## Pb2SrIrO6 (space group Fm-3m)
revPBE results
ΔHf: -1.16 eV per atom

## SnTeSe (space group Cm)
DFT-PBEsol results
⟨d⟩ from the Te site to its 3 NNs: 2.961 Å

## W3SO12 (space group Pmmm)
MACE-MPA-0 (machine-learned potential) results
cell volume per atom: 13.0 Å3/atom

## NbTa2MoS8 (space group P-6m2)
DFT (LDA) results
remark: doubtful: it includes the strain energy of another functional's geometry
ΔHf: -1.19 eV per atom

## ordered Zr0.25Ti0.75O2 (space group P1)
DFT-PBEsol results
electron band mass: 2.28 m0

## TaMoSTe3 (space group P3m1)
DFT-r2SCAN results
DOS within ~0.2 eV of EF: 0.567 states/eV per atom

## NaNbS2 (space group P6_3/mmc), (0001) in-plane biaxial strain of -2.25%
DFT-PBE results
calculated lowest direct bandgap: 1.394 eV

## ordered TiSe0.5S0.5 (space group Imm2)
r2SCAN+SOC results
remark: doubtful
DOS within ~0.2 eV of EF: 0.174 states/eV per atom

## CuBiTe2 (space group R-3m), under 3 GPa pressure
DFT-r2SCAN results
a-axis lattice constant: 4.168 Å
cell length c: 20.47 Å
crystal density: 8.534 g/cc
nearest-neighbor distance averaged over all atoms: 2.879 Å
shortest Bi–neighbor distance in the first coordination shell: 3.118 Å
first-shell Bi bond distance (max.): 3.118 Å

## ordered In0.5Ga0.5S (space group R3m)
WC results
calculated lowest direct bandgap: 0.798 eV

## α-iron
LAK results
remark: doubtful
polycrystalline longitudinal elastic wave velocity vl: 5.731 km/s
shear sound speed (polycrystalline): 3.009 km/s
Debye characteristic temperature from elastic data: 430.7 K
observed: longitudinal speed of sound 5.952 km/s, transverse speed of sound 3.23 km/s (polycrystal, 293 K), Debye temperature 453 K (calorimetric, fit to whole heat capacity curve)

## Zr2TiGeO8 (space group Cm), under 15 GPa pressure
DFT-r2SCAN results
remark: doubtful
electron band mass: 3.05 m0